Task: estimate the PBEsol result for Ba2FeNbO6 in Fm-3m.
Answer: heat of formation -2.64 eV atom⁻¹

Task: estimate the MACE-MPA-0 (machine-learned potential) result for La6AgIn in P-6m2.
Answer: elastic stiffness constant C44 11.06 GPa

Q: What does PBEsol give for Ba2SnTiO6 in Fm-3m, #225?
A: The energy per atom referenced to the P4mm structure is -2.84 meV atom⁻¹.

Q: What does PBE give for TiTaSi2 in P-6m2, #187?
A: The cell length a is 2.943 angstrom, the c is 8.299 angstrom, the density ρ is 7.601 g/cm³ and the average nearest-neighbor distance is 2.668 angstrom.

Q: What does PBEsol give for Cd4HgS5 in P3m1 (-0.8% uniaxial strain along [0001])?
A: The computed energy gap is 0.50 eV.

Task: estimate the PBEsol result for YLuAl2O6 in P-3m1, #164.
Answer: lowest zone-center optical phonon frequency (negative if imaginary) 94.30 cm⁻¹, mean high-frequency relative permittivity 3.873, static refractive index n(0) averaged over directions 1.968 and refractive index difference ne − no -0.050

Q: What does PET-MAD-S 1.6+D3(BJ) (machine-learned potential) give for KNaGeF6 in F-43m, #216?
A: The B0 is 42 GPa.

Q: What does PBEsol give for HfVN2 in R-3m, #166?
A: The density of states within about 0.2 eV of the Fermi energy is 0.462 states/eV per atom and the ⟨vF⟩ is 4.473 10⁵ m/s.